Simulation summary

According to r²SCAN+D3(BJ), elemental selenium (Se) (space group C2/m, no. 12) (at 4.5 GPa) (remark: doubtful) has an electronic density of states near the Fermi level (within about 0.2 eV) of 0.098 states/eV per atom.